Cu2W4O13 [P1], element: Cu, temperature: 600, vacancies: 0 | PET-MAD corrected by r2SCAN, by classical dynamics (remark: an upper limit) | log10 of Cu's tracer diffusion coefficient (or its upper limit) at 600 K in the perfect crystal, in dynamics under a potential corrected by DFT: -5.89 cm²/s | log10 of Cu's ionic conductivity (or its upper limit) at 600 K in the perfect crystal, in dynamics under a potential corrected by DFT: -1.13 S/cm